Q: What does r²SCAN give for a Cl–In defect pair (Cl_{Se}–In_{Zn}) in zinc blende ZnSe in F-43m (charge 0, atom: Se with 3 Zn at 2.43 to 2.45 Å and 1 In at 2.72 Å, 2.7 Å from the defect)?
A: The ground-state Bader charge of Se is -0.83 e and the Se Bader charge variation ΔQ with respect to the perfect lattice is -0.03 e.